Computed values

Q: What does AFQMC give for Cs2H2SSe in No. 1?
A: The cohesive energy is 2.878 eV per atom.

Q: What does AFQMC give for Be4SiC3N8 in No. 5?
A: The cohesive energy is 5.525 eV per atom.

Task: estimate the AFQMC result for CaGeTe2 in C2/m.
Answer: cohesive energy 3.523 eV per atom

Q: What does AFQMC give for Bi2S3 in No. 166?
A: The cohesive energy is 3.263 eV per atom.
Experiment gives Bi2S3 (Pnma) a cohesive energy of 2.89 eV per atom (heats of formation).